DFT results

With r2SCAN-L, we obtain for AlRuTa<sub>8</sub>C<sub>6</sub> in P-6m2, no. 187 a density of states within about 0.4 eV of the Fermi energy of 0.365 states/eV per atom.

With hybrid DFT (HSE06), we obtain for neutral Sc<sub>Mg</sub> in MnSc<sub>2</sub>Mg in P4/mmm, no. 123 (calculated in a cell of 32 atoms) a density of states within about 0.4 eV of the Fermi energy of 0.647 states/eV per atom, a spin polarisation in the vicinity of the Fermi level of -21.27 % and a largest local magnetic moment (spin contribution) of 3.866 μB.

With DFT (LDA), we obtain for Pb substituting for Ag in Ti2Ag in I4/mmm (1 in 9) a density of states within about 0.4 eV of the Fermi energy of 0.911 states/eV per atom.

With DFT (r2SCAN), we obtain for a neutral O interstitial in VNi2Zn in P4/mmm (32-atom cell) a density of states within about 0.4 eV of the Fermi energy of 0.721 states/eV per atom.

Calculations on Pt<sub>3</sub>W in Pmmn, no. 59 with r2SCAN+SOC yield a density of states within about 0.4 eV of the Fermi energy of 0.561 states/eV per atom.

With SG4, we obtain for Sr substituting for Ba (4-fold site) in Ba4Mg3 in I4/mmm (1 in 20) a density of states within about 0.4 eV of the Fermi energy of 1.058 states/eV per atom.

With mBEEF, we obtain for Si<sub>C</sub> (next to 3 Nb and 2 Ta) in ordered Ta<sub>0.5</sub>Nb<sub>0.5</sub>C in P-6m2, no. 187 (1 in every 16 substituted) (remark: doubtful) a density of states within about 0.4 eV of the Fermi energy of 0.365 states/eV per atom.

Calculations on Sn<sub>Cr</sub> (8-fold site) in VCr<sub>4</sub>Te<sub>8</sub> in P-3m1, no. 164 (1 in every 8 substituted) with N12 yield a density of states within about 0.4 eV of the Fermi energy of 0.628 states/eV per atom, a spin polarisation in the vicinity of the Fermi level of 49.72 %, a total magnetization of the cell of 22.01 μB and a largest local magnetic moment (spin contribution) of 2.738 μB.

Calculations on As<sub>Si</sub> in NiRh<sub>4</sub>Si<sub>2</sub> in R-3m, no. 166 (1 in every 8 substituted) with hybrid DFT (HSE06) yield a density of states within about 0.4 eV of the Fermi energy of 0.496 states/eV per atom.

Calculations on a neutral Pd vacancy (site 3 of 3) in Pd5Ag in P4/mmm (54-atom cell) with DFT (r2SCAN) yield a density of states within about 0.4 eV of the Fermi energy of 1.345 states/eV per atom.

Calculations on neutral C<sub>i</sub> in Pd<sub>2</sub>Zr in I4/mmm, no. 139 (calculated in a cell of 27 atoms) with hybrid DFT (HSE06) yield a density of states within about 0.4 eV of the Fermi energy of 0.370 states/eV per atom.

With HISS, we obtain for Sn<sub>8</sub>Cu<sub>5</sub>Au<sub>3</sub> in P3m1, no. 156 a density of states within about 0.4 eV of the Fermi energy of 0.274 states/eV per atom.

Calculations on WTe<sub>3</sub> in P2<sub>1</sub>/m, no. 11 with mBEEF yield a density of states within about 0.4 eV of the Fermi energy of 0.399 states/eV per atom.

Calculations on MoTa<sub>4</sub>S<sub>3</sub>Se<sub>7</sub> in Cm, no. 8 with vdW-DF-cx yield a density of states within about 0.4 eV of the Fermi energy of 0.553 states/eV per atom.

With DFT (r2SCAN), we obtain for neutral Va<sub>Al</sub> in Al<sub>3</sub>AgTi<sub>2</sub> in R-3m, no. 166 (calculated in a cell of 24 atoms) a density of states within about 0.4 eV of the Fermi energy of 0.536 states/eV per atom and a spin polarisation in the vicinity of the Fermi level of -19.69 %.

With BEEF-vdW, we obtain for Pt<sub>Cr</sub> (6-fold site) in C14 Laves phase Cr<sub>2</sub>Ti (1 in every 24 substituted) a density of states within about 0.4 eV of the Fermi energy of 0.863 states/eV per atom.